First-principles data

hexagonal InGaO₃(101̄0) (P6₃/mmc) (5.8 Å film) was studied in GGA-PBEsol, where its average nearest-neighbor distance equals 1.957 angstrom, its film thickness t from the outermost nuclear positions equals 4.772 angstrom and its shortest interatomic distance equals 1.820 angstrom.
hexagonal tungsten(VI) oxide(112̄0) (P6/mmm) (12.3 Å film) was studied in GGA-PBEsol, where its average nearest-neighbor distance equals 1.822 angstrom, its film thickness t from the outermost nuclear positions equals 11.02 angstrom and its shortest interatomic distance equals 1.707 angstrom.
Within GGA-PBE, a 2D sheet of PdNb₂Se₃S₃ is found to have an average nearest-neighbor distance of 2.462 angstrom, a geometric thickness (center to center of the outermost atoms) of 3.788 angstrom, a unit-cell parameter a of 3.333 angstrom, a unit-cell edge length b of 18.62 angstrom, an average distance from S to its 3 nearest neighbors of 2.474 angstrom and an average distance from Se to its 3 nearest neighbors of 2.618 angstrom.
Within GGA-PBE, HfZrN₂(110) (P4/mmm) (4.6 Å film) is found to have an average nearest-neighbor distance of 2.219 angstrom, a film thickness t from the outermost nuclear positions of 2.379 angstrom and a shortest interatomic distance of 2.181 angstrom.
Within GGA-PBEsol, NbSbF(112̄0) (R3m) (7.6 Å film) is found to have an average nearest-neighbor distance of 2.341 angstrom, a film thickness t from the outermost nuclear positions of 7.938 angstrom and a shortest interatomic distance of 2.048 angstrom.
Within GGA-PBEsol, NaCuSe(100) (P4/nmm) (6.0 Å film) is found to have an average nearest-neighbor distance of 2.530 angstrom, a film thickness t from the outermost nuclear positions of 4.507 angstrom and a shortest interatomic distance of 2.368 angstrom.
Within DFT-LDA, YVAs₄(100) (Pmn2₁) (7.1 Å film) is found to have an average nearest-neighbor distance of 2.511 angstrom, a film thickness t from the outermost nuclear positions of 6.151 angstrom and a shortest interatomic distance of 2.385 angstrom.
Within GGA-PBE, TaNbO₅(010) (P2₁/m) (5.8 Å film) is found to have an average nearest-neighbor distance of 1.869 angstrom, a film thickness t from the outermost nuclear positions of 5.145 angstrom and a shortest interatomic distance of 1.799 angstrom.
A slab cut parallel to the (112̄0) plane of GaAl₂Sb₃ (about 9 Å thick ({110} on the underlying cubic axes), with As for the outermost Sb) was studied in GGA-PBEsol, where its average nearest-neighbor distance equals 2.524 angstrom, its geometric thickness (center to center of the outermost atoms) equals 6.586 angstrom and its shortest interatomic distance between a substituted site and the remainder of the film equals 2.456 angstrom.
Within DFT-LDA, Mg₃Cd(111) (Pm3̄m) (7.5 Å film) is found to have an average nearest-neighbor distance of 3.056 angstrom, a film thickness t from the outermost nuclear positions of 5.233 angstrom and a shortest interatomic distance of 3.044 angstrom.
Within GGA-PBEsol, the (11-20) surface of RbBa2PCl2 (P-6m2) (6.7 Å film) is found to have an average nearest-neighbor distance of 3.059 angstrom, a film thickness t from the outermost nuclear positions of 4.402 angstrom and a shortest interatomic distance of 2.958 angstrom.
Within GGA-PBEsol, Nb₃Te₄(0001) (P6₃/m) (3.6 Å film) is found to have an average nearest-neighbor distance of 2.715 angstrom, a film thickness t from the outermost nuclear positions of 5.142 angstrom and a shortest interatomic distance of 2.710 angstrom.
The (100) surface of LaGeSn (I-4m2) (8.7 Å film) was studied in GGA-PBE, where its average nearest-neighbor distance equals 2.845 angstrom, its film thickness t from the outermost nuclear positions equals 7.277 angstrom and its shortest interatomic distance equals 2.626 angstrom.
The (110) surface of HgTe (F-43m) (4.7 Å film) was studied in GGA-PBE, where its average nearest-neighbor distance equals 2.789 angstrom, its film thickness t from the outermost nuclear positions equals 2.840 angstrom and its shortest interatomic distance equals 2.789 angstrom.
The (11-20) surface of PbSnSTe (R3m) (6.5 Å film) was studied in GGA-PBEsol, where its average nearest-neighbor distance equals 2.718 angstrom, its film thickness t from the outermost nuclear positions equals 4.553 angstrom and its shortest interatomic distance equals 2.431 angstrom.
Within GGA-PBEsol, the (100) surface of Cs3BrI2 (Cmmm) (12.6 Å film) is found to have an average nearest-neighbor distance of 3.752 angstrom, a film thickness t from the outermost nuclear positions of 9.595 angstrom and a shortest interatomic distance of 3.685 angstrom.
The (111) surface of Te (Pm-3m) (7.3 Å film) was studied in GGA-PBEsol, where its average nearest-neighbor distance equals 3.000 angstrom, its film thickness t from the outermost nuclear positions equals 4.741 angstrom and its shortest interatomic distance equals 3.000 angstrom.
A slab cut parallel to the (110) plane of HfVO₄ (about 7 Å thick ({100} on the underlying tetragonal axes), with S for the outermost O) was studied in GGA-PBE, where its average nearest-neighbor distance equals 2.004 angstrom, its geometric thickness (center to center of the outermost atoms) equals 7.960 angstrom and its shortest interatomic distance between a substituted site and the remainder of the film equals 2.204 angstrom.
WMoC(010) (Pna2₁) (6.1 Å film) was studied in GGA-PBE, where its average nearest-neighbor distance equals 2.079 angstrom, its film thickness t from the outermost nuclear positions equals 4.673 angstrom and its shortest interatomic distance equals 2.039 angstrom.
Within GGA-PBE, KNa₂AuO₂(001) (Pnnm) (7.9 Å film) is found to have an average nearest-neighbor distance of 2.210 angstrom, a film thickness t from the outermost nuclear positions of 5.938 angstrom and a shortest interatomic distance of 2.037 angstrom.
Li₂GaAlO₄(010) (C2/m) (4.3 Å film) was studied in GGA-PBEsol, where its average nearest-neighbor distance equals 1.867 angstrom, its film thickness t from the outermost nuclear positions equals 2.927 angstrom and its shortest interatomic distance equals 1.745 angstrom.
Within GGA-PBEsol, a (11-20) film of ScBC (about 7 Å thick, with Y for the outermost Sc) is found to have an average nearest-neighbor distance of 1.887 angstrom, a geometric thickness (center to center of the outermost atoms) of 6.640 angstrom and a shortest interatomic distance between a substituted site and the remainder of the film of 2.510 angstrom.
Within GGA-PBEsol, Bi₃SbS₃Te₃(010) (Cm) (6.3 Å film) is found to have an average nearest-neighbor distance of 2.651 angstrom, a film thickness t from the outermost nuclear positions of 5.672 angstrom and a shortest interatomic distance of 2.378 angstrom.
Within GGA-PBE, WMo₂(112̄0) (P3̄m1) (4.5 Å film) is found to have an average nearest-neighbor distance of 2.577 angstrom, a film thickness t from the outermost nuclear positions of 2.049 angstrom and a shortest interatomic distance of 2.574 angstrom.